Simulation summary

- Mg3ZnGe4As8 (P1): PET-OMat-S (machine-learned potential) bulk elastic modulus 52 GPa
- SrPt3Ag2 (P6/mmm, #191): DFT-PBEsol bulk elastic modulus 139 GPa
- GaAl2As3 (C222, #21): DFT (LDA) bulk elastic modulus 76 GPa
- ordered Ga0.75Al0.25As0.25Sb0.5P0.25 (Pm, #6): PET-MAD-S 1.6 (machine-learned potential) bulk elastic modulus 60 GPa